Calculated properties

formula & symmetry & system & experimental value & theory & remark & electron effective mass [m_0] \\
\hline
ordered Mg$_{0.5}$Hg$_{0.5}$S & P$\bar{4}$m2 & -1% biaxial strain parallel to (001) & - & GGA-PBEsol & - & 0.14 \\
ordered Sc$_{0.5}$Al$_{0.5}$N & P3m1 & - & - & GGA-PBEsol & doubtful & 0.80 \\
zincite (zinc(II) oxide) & - & -1.5% biaxial strain parallel to (0001) & unstrained ZnO (wurtzite, P63mc): electron mass 0.24 m_e & GGA-PBE & - & 0.14 \\
α-quartz SiO2 & P3121 & +2% biaxial strain in the (0001) plane & SiO2 (amorphous): electron mass 0.5 m_e (film, tunnelling effective mass, thermally grown thin oxide, Fowler-Nordheim tunnelling) & mBJ & - & 0.58 \\
BaFCl & P4/nmm & lattice fixed to that of SrFCl & - & PBE+D3 & - & 0.48 \\
Li$_{3}$P (lithium phosphide) & Fm$\bar{3}$m & - & - & revPBE+D3(BJ)+SOC & - & 0.46 \\
ZrSiC$_{2}$ & R3m & - & - & DFT-LDA & - & 0.48 \\
zinc-blende ZnS & - & - & electron mass 0.34 m_e (cubic) & TASK & - & 0.24 \\
Al2PSb & P-4m2 & at 1 GPa & - & GGA-PBE & doubtful & 0.20 \\
sphalerite-type cadmium telluride & - & P = 1 GPa & CdTe (F-43m) at ambient pressure: electron mass 0.11 m_e (density-of-states) & GGA-PBE & - & 0.06 \\
ZnSiN$_{2}$ (zinc silicon nitride) & P3m1 & - & - & mBJ & - & 0.30 \\
ordered Sc$_{0.5}$In$_{0.5}$N & P$\bar{4}$m2 & under biaxial strain of +1% in the (001) plane, other dimensions fixed & - & rSCAN & - & 0.27 \\
sphalerite zinc(II) selenide & - & [001] axis strained uniaxially by -2% & unstrained ZnSe (F-43m): electron mass 0.14 m_e (298 K) & GGA-PBEsol & - & 0.09 \\
ordered Ba$_{0.5}$Sr$_{0.5}$Cl$_{2}$ & P4/mmm & - & - & GGA-PBE & - & 0.49 \\
antifluorite lithium telluride & Fm$\bar{3}$m & - & - & GGA-PBE & - & 0.35 \\
zinc-blende aluminum arsenide & - & [111] axis strained uniaxially by -3% & unstrained AlAs (F-43m): electron mass 0.71 m_e (low temperature) & GGA-PBEsol & - & 0.31 \\